Calculated properties

Crystal  Symmetry  Case  Method  min. Si-Si distance at max. stress (neighbors defined at zero strain) [angstrom]  Longest Si–Si bond length at peak stress (bonds as defined in the unstrained crystal) [angstrom]
Si  P6$_3$/mmc  hexagonal-diamond structure, in tension along [10-10], other stresses relaxed  DFT-r2SCAN  2.36  2.73